## TiB [Pnma], (001) surface, ending in Ti over B
r2SCAN results
surface energy per unit area: 3.26 J/m2

## rhombohedral MnSiF₆ [R3̄], (011̄2) surface, top layer F, then 2 F
r²SCAN+U results
surface energy per unit area: 0.41 J/m2

## tetragonal Pd₂HoGe₂ [I4/mmm], (103) surface, top layer Pd, then Ge
r2SCAN results
surface energy per unit area: 1.03 J/m2

## orthorhombic AlAuLa [Pnma], (001) surface, top layer La, then AuAl
r2SCAN results
surface energy per unit area: 1.24 J/m2

## triclinic Sm(NH₂SO₃)₃·2H₂O [P1̄], (011̄) surface, top layer O (out of HO), then H, H (out of HO) and O
r²SCAN+rVV10 results
surface energy per unit area: 0.39 J/m2

## ilmenite-type MgGeO3 [R-3], (01-12) surface, ending in O over O and Mg
r2SCAN results
surface energy per unit area: 1.44 J/m2

## Mn2RuSn [I-4m2], (001) surface, ending in half a plane of MnSn over MnRu
r2SCAN results
surface energy per unit area: 1.76 J/m2

## triclinic Cs₂NiN₄O₁₂ [P1̄], (001) surface, top layer CsO, then O
r²SCAN+U results
surface energy per unit area: 0.14 J/m2

## Ge2SiS4 [P21/c], (110) surface, ending in GeS over S
r²SCAN+rVV10 results
surface energy per unit area: 0.17 J/m2

## Chevrel-phase Mo₃S₄, (101̄1) surface, top layer S, then MoS
r2SCAN results
surface energy per unit area: 0.44 J/m2

## hexagonal SnAuGd [P6₃mc], (101̄0) surface, top layer AuSn, then 2 Gd
r2SCAN results
surface energy per unit area: 1.33 J/m2

## orthorhombic In₃AsSe₂S [Pmn2₁], (010) surface, top layer InAs, then InS
r²SCAN+rVV10 results
surface energy per unit area: 0.67 J/m2